Calculated properties

Compound; System; Theory; Remark; C 1s binding energy (referenced to the vacuum level of the adsorbate-free surface, calibrated to one measured line) [eV]
α-cristobalite SiO2(101) with 4.9 single silanols per nm²; "C atom (in C4H11HfO3; bonded to 2 H, O and C; one of 2 alike) of the adsorbed product of the step O-Hf(OEt)3* + H2O → O-Hf(OH)(OEt)2* + EtOH (earlier: Hf(OEt)4 monomer binds at O-H and loses OEt as EtOH), coverage 0.61 per nm²"; HSE06 ΔSCF on r²SCAN+rVV10 geometries; "its lab check passed, but had no case like this; the product may have lower forms"; 291.81